{"formula": "O-covered Ir(111) (0.25 ML, fcc sites, 2×2)", "case": "surface Ir atom (bonded to 9 Ir, and to C of the adsorbate; 1.1 Å below the adsorbate-free surface's top heavy atom) beside the adsorbed product of the step Ru(EtCp)2 → C14H17Ru* + H* (Ru(EtCp)2 dissociates at a C-H bond of an ethyl's CH3), 0.98 nm⁻² coverage", "xc": "PBEsol ΔSCF on r2SCAN+rVV10 geometries", "remark": "its lab check passed, but had no case like this; the product may have lower forms", "Ir 4f7/2 BE (vs. E_F, one-point calibration to experiment) [eV]": 60.39, "XPS chemical shift of Ir 4f7/2 from the substrate component [eV]": -0.41}
{"formula": "Mo", "sg": "Im-3m, no. 229", "case": "foreign Co atom on the (110) crystal face, Co adsorbed on the terrace of unreconstructed stepped (5 4 -1), with 11.5 Å terraces and step edges parallel to [1-11], one adatom every 8.1 Å along the step direction", "xc": "PBEsol", "remark": "converged only to about 0.04 eV", "work function minus that of the bare surface [eV]": -0.15}